DFT results

In experiments on Ti2AlN (P63/mmc), the resistivity is 25 μΩ cm (300 K, residual resistivity ratio 8.6). DFT-PBEsol gives Ti2AlN MAX phase a phonon-limited resistivity at 300 K of 18.1 μΩ cm.